Compound; Space group; Case; Theory; Result; expt.
Ti6C5N (010) surface; C2/m; 9.0-Å-thick slab; r2SCAN; work function φ 4.01 eV; -
SnO (stannous oxide); Pmn21; 2D slab, number of layers: 4; HSEsol; electron affinity (EA) 3.17 eV; SnO (P4/nmm): electron affinity 3.8 eV (printed film about 4 nm thick, UPS)